DFT results

formula, symmetry, method, remark, result
Bi2Cs4Hg2Zn, C2/m, r2SCAN+rVV10, -, magnitude of the Zn quadrupole coupling constant 43.3 MHz; highest-frequency Zn NQR line 13.0 MHz; electric field gradient (EFG) V_zz at bismuth nuclei -24.4 ×10²¹ V/m²; bismuth electric field gradient (EFG) asymmetry parameter 0.85; magnitude of the Bi quadrupole coupling constant 249 MHz; highest-frequency Bi NQR line 39.0 MHz
LaCu2Al10, Fmmm, r²SCAN, "metallic, and in good metals electrons carry most of the heat", ratio of bulk modulus to shear modulus 2.05; longitudinal acoustic velocity 5.99 km/s; transverse sound velocity 3.26 km/s; average sound velocity 3.63 km/s; Debye temperature T_D 423 K; κ_min 1.1 W/mK
F6GePu, R-3m, r2SCAN+U, -, ΔE_hull 256 meV/atom; mass density 4.27 g cm⁻³
La4SiBiN, Cmcm, r2SCAN+rVV10, -, electric field gradient (EFG) V_zz at silicon nuclei -1.41 ×10²¹ V/m²; silicon electric field gradient (EFG) asymmetry parameter 0.80; electric field gradient (EFG) V_zz at bismuth nuclei 10.9 ×10²¹ V/m²; bismuth electric field gradient (EFG) asymmetry parameter 0.16; magnitude of the Bi quadrupole coupling constant 111 MHz; highest-frequency Bi NQR line 18.4 MHz
ClH3O4S, Pnma, r2SCAN+rVV10, -, formation energy -1.12 eV atom⁻¹
Mg4PbSi, P4/mmm, r²SCAN, -, formation energy -0.16 eV atom⁻¹
AsRh2SbTi2, Pm, r²SCAN, -, compression modulus 161 GPa
Sr3FeRuO7, I4mm, HSE, -, theoretical minimum vertical gap between the valence and conduction bands 0.74 eV